Q: What does TASK on r2SCAN geometries give for 3C-SiC:Bi (F-43m, 1.56% of Si sites, [Bi] = 7.6×10²⁰ cm⁻³) (periodic array of neutral dopants, at the undoped r2SCAN lattice, no spin-orbit coupling) (remark: not checked against measurements)?
A: The doping-induced valence band edge shift (aligned at the host cores) is -0.031 eV, the Bloch character retained by the valence band edge is 98 %, the Bi contribution to the valence band maximum is 0.6 %, the conduction-band shift ΔEc relative to the undoped crystal, aligned at the host cores is -0.034 eV, the fraction of spectral weight preserved at the conduction band edge is 98 % and the CBM weight on Bi is 2.9 %.

Q: What does rev-vdW-DF2 on r2SCAN+rVV10 geometries give for the reaction Si-O + H2 → Si-H + H-O of one molecule with one Si-O bond in amorphous SiOCN with 11% H (modelled as Si40O40N18C10H14) (at one 1.67 Å bond picked for a low transition state, with the attacked Si bonded to 3 O and 1 C, and the leaving O to 2 Si at an angle of 158° to the bond) (remark: the same calculation in r2SCAN+rVV10 missed its lab check on reaction energies; the glass is a bond-switching model)?
A: The ΔE_rxn (vs. free molecule + empty glass, negative = favourable) is 1.06 eV.

Task: estimate the collision-limit rate theory on r2SCAN-D4//ωB97X-D3(BJ) result for the protolytic ligand substitution of AlF3(g) with HN(CH3)2(g) that produces Al(N(CH3)2)F2(g) and releases HF(g) (remark: the same calculation in ωB97M-V missed its lab check on rates; no saddle was found, and the real rate may be far lower; the pair may be trapped as a complex).
Answer: upper bound on log10 k_HPL at 100 °C (k in cm³/molecule/s) -21.4, upper bound on log10 k_HPL at 200 °C (k in cm³/molecule/s) -19.0, upper bound on log10 k_HPL at 300 °C (k in cm³/molecule/s) -17.4 and upper bound on log10 k_HPL at 400 °C (k in cm³/molecule/s) -16.3

Q: What does HSE06-D3(BJ)//r2SCAN+rVV10 give for the etch step (*O)3SiF + CF3(g) → (*O)2SiF• + *OCF3 (CF3• breaking the Si-O back bond, from the O side) on α-cristobalite SiO2(101) with 4.9 F atoms per nm² (1.63 nm² cell) (remark: this method missed its lab check on barriers; other bonds change too; semilocal DFT tends to lower or remove radicals' barriers)?
A: The reverse reaction barrier is 2.58 eV.